Simulation summary

At the PBEsol level, Sr2ZrPbO6 [C2/m] (remark: doubtful) shows a hole effective mass m_h* harmonically averaged over directions of 2.250 m₀. At the r2SCAN level, Zn4MgSTe4 [I-4m2] (+1.5% uniaxial deformation along [110]) shows a hole effective mass m_h* harmonically averaged over directions of 0.315 m₀, an energy difference ΔE with respect to the unstrained lattice of 0.788 meV atom⁻¹ and a σ_uniaxial (tensile > 0) of 0.638 GPa.